Calculated properties

Formula	Symmetry	Functional	Density [g/cm³]	Energy relative to competing phases [meV per atom]	Cohesive energy (E_coh) [eV atom⁻¹]	DOS at EF [per eV per atom]
CeRu₂B₂	Fddd, no. 70	r²SCAN	8.23	-27	6.39	0.83
Y4InTe3	Pm-3m	r2SCAN+rVV10	6.08	17	4.79	0.36